Calculated properties

When CH3C(CH2)N on Si-terminated Mo3Si(110) is calculated with optB88-vdW//rev-vdW-DF2 (remark: the same calculation in rev-vdW-DF2 missed its lab check), the formation energy taking CH4(g), NH3(g) and H2(g) as reference states is 2.06 eV.
When AB-type thermal ALD of Ru on Ru(0001) (A = Ru(1,3-butadiene)(PhEt), B = (CH3)2NNH2) (doses: 10 Pa for 2 s then 100 Pa for 10 s, with 5 s purges, PhEt: ethylbenzene) is calculated with a mean-field microkinetic model on rev-vdW-DF2 (worse than guessing on published processes) (remark: this model missed its lab check; the precursor already loosens a ligand as it lands; the model has no sink for the precursor's carbon, so any that stays limits growth; no growth of Ru, with solid C favoured; that may be false, as this functional puts deposition too far uphill), the net Ru GPC at 100 °C is 0.00 atoms/nm² and the net Ru GPC at 200 °C is 0.00 atoms/nm².